Computed values

BaWO4-II by r2SCAN meta-GGA => mean Ba on-site force constant 97 N/m, mean W on-site force constant 801 N/m, mean O on-site force constant 246 N/m
Li7 O6 Sb1 (R3) by r2SCAN meta-GGA => maximum Pockels coefficient r_max 0.59 pm/V, maximum n³r 3.02 pm/V, highest n³r normalized by the relative permittivity in the field direction 0.31 pm/V